Computed values

[SCAN+rVV10] α-UO3 (space group P-3m1), Cl substituting for O (2-fold site), 1 in 27: total spin moment per cell = 1 Bohr magnetons, largest single-site spin moment (m_max) = 0.393 Bohr magnetons
[r²SCAN] tetragonal silver indium sulfide, Lu_{Ag}, 25% Lu doping (remark: doubtful): total spin moment per cell = 0.294 Bohr magnetons, largest single-site spin moment (m_max) = 0.090 Bohr magnetons
[mBEEF] γ-tellurium dioxide (space group P212121), Co_{Te}, 1-in-8 replacement: total spin moment per cell = 5 Bohr magnetons, largest single-site spin moment (m_max) = 3.040 Bohr magnetons
[DD-r²SCANH] hexagonal cadmium telluride, Ir_{Cd}, 1-in-18 replacement: total spin moment per cell = 3 Bohr magnetons, largest single-site spin moment (m_max) = 1.640 Bohr magnetons
[mBEEF] Ag2NiO2 (space group R-3m), N substituting for O, 12.5% N (remark: doubtful): total spin moment per cell = 2.122 Bohr magnetons
[GGA-PBEsol] CaMoSiO5 (space group C2/c), neutral O vacancy (site 3 of 3), 32-atom cell (remark: doubtful: the moment doesn't fit the electron count, so bands are partly filled on this k-mesh): total spin moment per cell = 6.667 Bohr magnetons, largest single-site spin moment (m_max) = 0.951 Bohr magnetons
[HSE] KH3Cu2P2O8F2 (space group C2/m), Vac_{H}[0] (2-fold site), 36-atom simulation cell: total spin moment per cell = 5 Bohr magnetons, largest single-site spin moment (m_max) = 0.861 Bohr magnetons
[HSE] Ra2AuInO4 (space group P4/mmm), Pb_{Au}, 1-in-4 replacement: total spin moment per cell = 1 Bohr magnetons, largest single-site spin moment (m_max) = 0.211 Bohr magnetons
[r²SCAN] GaAl2BN4 (space group I-4), Zn_{Ga}, 1-in-5 replacement: total spin moment per cell = 1 Bohr magnetons, largest single-site spin moment (m_max) = 0.113 Bohr magnetons
[TASK] BeSe (beryllium selenide) (space group P4/nmm), H_{i}[0], 64-atom simulation cell: total spin moment per cell = 1 Bohr magnetons, largest single-site spin moment (m_max) = 0.348 Bohr magnetons
[r²SCAN+D3(BJ)-ATM] Sr3AlO4H (space group I4/mcm), N_{O}, 1-in-16 replacement: total spin moment per cell = 1 Bohr magnetons, largest single-site spin moment (m_max) = 0.633 Bohr magnetons
[GGA-PBEsol] InAlO3 (space group R3), Zn_{Al} (site 2 of 2), 1-in-8 replacement: total spin moment per cell = 1 Bohr magnetons, largest single-site spin moment (m_max) = 0.120 Bohr magnetons
[r²SCAN] LiAgGa2S4 (space group I-42m), Ge_{Ga}, 1-in-8 replacement (remark: doubtful): total spin moment per cell = 0.113 Bohr magnetons, largest single-site spin moment (m_max) = 0.023 Bohr magnetons
[SOGGA] B20 RuGe, Zr_{Ru}, 1-in-16 replacement (remark: doubtful: the moment doesn't fit the electron count, so bands are partly filled on this k-mesh): total spin moment per cell = 1.162 Bohr magnetons, largest single-site spin moment (m_max) = 0.145 Bohr magnetons
[r²SCAN] Ga5Al3As6Sb2 (space group Pm), Vac_{As}[0] (site 6 of 6), 32-atom simulation cell (remark: doubtful): total spin moment per cell = 0.333 Bohr magnetons, largest single-site spin moment (m_max) = 0.045 Bohr magnetons
[rSCAN] β-Y2Si2O7 (space group C2/m), Sr substituting for Y, 1 in 6: total spin moment per cell = 1 Bohr magnetons, largest single-site spin moment (m_max) = 0.231 Bohr magnetons
[r²SCAN] pyrite-type lead dioxide (space group Pa-3), Sc_{Pb}, 1-in-8 replacement (remark: doubtful): total spin moment per cell = 1 Bohr magnetons
[r²SCAN] Sc2Co12P7 (space group P-6), neutral Co-on-Sc antisite (12-fold site), 42-atom cell: total spin moment per cell = 13.48 Bohr magnetons, largest single-site spin moment (m_max) = 1.853 Bohr magnetons
[HSE] stannite Cu2ZnSiTe4 (space group I-42m), As substituting for Zn, 1 in 4 (remark: doubtful): total spin moment per cell = 0.498 Bohr magnetons, largest single-site spin moment (m_max) = 0.096 Bohr magnetons
[GGA-PBEsol] Ag2ZnSiO4 (space group Pc), Ru_{Ag} (site 2 of 2), 12.5% Ru doping: total spin moment per cell = 3 Bohr magnetons, largest single-site spin moment (m_max) = 1.819 Bohr magnetons
[r²SCAN+D3(BJ)] Sn3S4Se2 (space group P3m1), Sb_{Se} (site 1 of 2), 1-in-14 replacement: total spin moment per cell = 1 Bohr magnetons, largest single-site spin moment (m_max) = 0.247 Bohr magnetons
[r²SCAN+rVV10] CoC6N6H8O2 (space group C2/m), Vac_{N}[0] (next to 1 C), 46-atom simulation cell: total spin moment per cell = 5 Bohr magnetons, largest single-site spin moment (m_max) = 2.663 Bohr magnetons
[GGA-PBEsol] scheelite-type zirconium germanate, Gd_{Zr}, 1-in-4 replacement: total spin moment per cell = 6 Bohr magnetons, largest single-site spin moment (m_max) = 6.743 Bohr magnetons
[r²SCAN] wolframite nickel tungstate, Ce_{W}, 1-in-4 replacement (remark: not the ground state): total spin moment per cell = 6 Bohr magnetons, largest single-site spin moment (m_max) = 1.538 Bohr magnetons